First-principles data

Task: estimate the r2SCAN result for ScCo₃B₂ [#191].
Answer: largest atomic moment 0.54 μB, magnetisation 0.05 T and size of the spin polarisation at Fermi level 3 %

Task: estimate the r2SCAN result for ErMgTl [#189] (remark: 4f levels left out).
Answer: calculated band gap 0.00 eV

Q: What does HSE06 give for Cd₃O₂S [#36]?
A: The energy of formation is -0.92 eV per atom.

Task: estimate the r²SCAN+rVV10 result for TlInCl₂ [#11].
Answer: cohesive energy 3.00 eV/atom

Q: What does r²SCAN+rVV10 give for Li2CuSb [F-43m]?
A: The energy of formation is -0.47 eV per atom.

Task: estimate the r2SCAN result for KAsS₂ [#9].
Answer: density 2.55 g/cm³, energy above competing phases 33 meV/atom and cohesive energy 3.16 eV/atom

Task: estimate the r²SCAN+rVV10 result for K₂MgSnI₆ [#149].
Answer: change of the mean refractive index with pressure 94.86 10⁻³ per GPa, largest stress-optic coefficient 32.07 per TPa, largest acousto-optic figure of merit for longitudinal sound 291.9 10⁻¹⁵ s³/kg and largest Brillouin figure n⁷p²/ρv 902.1 10⁻⁹ m² s/kg

Task: estimate the r²SCAN+rVV10 result for NbS2ICl [C2/m].
Answer: energy of formation -0.92 eV per atom